Simulation summary

(101)-oriented α-cristobalite SiO2 with 4.9 single surface silanol groups per square nanometer, etch step (*O)SnF3 + HF(g) + H2O(g) → *OH + H2O(g) + SnF4(g) (HF breaking the last Sn-O back bond, with H2O as the proton's relay; once the site has reacted with 2 HF; Sn in place of the reacting Si atom; the site also has a dative bond to *OH), 1.63 nm² cell | RPBE//r2SCAN+rVV10 (remark: not checked against measurements; a lower adsorbed state, with the proton already passed, may exist; a proton is already shared or passed in the adsorbed state) | E_coads (both molecules before reaction, negative when bound): -0.97 eV
gaseous IrClBr3⁺, singlet, cation of: tribromochloroiridium | ωB97M-V//ωB97X-D3(BJ) | ΔE(singlet → triplet) excluding zero-point energy: 0.45 eV